When Hf on Al's site next to Ti on Al's site in wurtzite AlN (space group P63mc) (charge 0, spin 1, about C1 symmetry, nucleus: N with 2 Al at 1.82 to 1.85 Å, 1 Hf at 2.02 Å and 1 Ti at 2.02 Å, 2.02 Å from the atom with the most spin) is calculated with DFT-HSE06, the principal component of A(¹⁴N) with the smallest absolute value is -0.49 MHz, the intermediate-magnitude principal value of the ¹⁴N hyperfine tensor is -1.97 MHz, the largest-magnitude principal value of the ¹⁴N hyperfine tensor is -4.09 MHz and the core polarisation term of the ¹⁴N isotropic HFCC is -0.45 MHz. When a B monovacancy paired with O incorporated on the N sublattice in BN (space group F-43m, no. 216) (charge -1, spin 1/2, about Cs symmetry, nucleus: N with 4 B at 1.56 to 1.59 Å, 2.44 Å from the atom with the most spin) is calculated with DFT-HSE06, the principal component of A(¹⁴N) with the smallest absolute value is 4.83 MHz, the intermediate-magnitude principal value of the ¹⁴N hyperfine tensor is 4.91 MHz, the largest-magnitude principal value of the ¹⁴N hyperfine tensor is 12.0 MHz and the core polarisation term of the ¹⁴N isotropic HFCC is -2.14 MHz. We ran DFT-HSE06 on interstitial Rh in β-Si3N4 (space group P63/m) (charge +1, spin 1, about S6 symmetry, nucleus: N with 3 Si at 1.76 Å and 1 Rh at 2.46 Å, 2.46 Å from the atom with the most spin, mean of 6 alike) and found that its principal component of A(¹⁴N) with the smallest absolute value is 5.19 MHz, its intermediate-magnitude principal value of the ¹⁴N hyperfine tensor is 5.21 MHz, its largest-magnitude principal value of the ¹⁴N hyperfine tensor is 10.7 MHz and its core polarisation term of the ¹⁴N isotropic HFCC is -1.46 MHz. When B on Ga's site next to Mn on Ga's site in wurtzite GaN (space group P63mc) (charge +1, spin 3/2, about C1 symmetry, nucleus: N with 1 Mn at 1.88 Å and 3 Ga at 2.00 to 2.01 Å, 1.88 Å from the atom with the most spin) is calculated with DFT-HSE06, the principal component of A(¹⁴N) with the smallest absolute value is -0.76 MHz, the intermediate-magnitude principal value of the ¹⁴N hyperfine tensor is -2.07 MHz, the largest-magnitude principal value of the ¹⁴N hyperfine tensor is -9.12 MHz and the core polarisation term of the ¹⁴N isotropic HFCC is 2.15 MHz. We ran DFT-HSE06 on Na incorporated on the Zn sublattice paired with N incorporated on the O sublattice in OZn (charge +2, spin 1, about C1 symmetry, nucleus: N with 1 O at 1.25 Å, 2 Zn at 2.08 to 2.10 Å and 1 Na at 2.77 Å, part of the defect and with the most spin) and found that its principal component of A(¹⁴N) with the smallest absolute value is -14.2 MHz, its intermediate-magnitude principal value of the ¹⁴N hyperfine tensor is 28.8 MHz, its largest-magnitude principal value of the ¹⁴N hyperfine tensor is 43.3 MHz and its core polarisation term of the ¹⁴N isotropic HFCC is -32.2 MHz.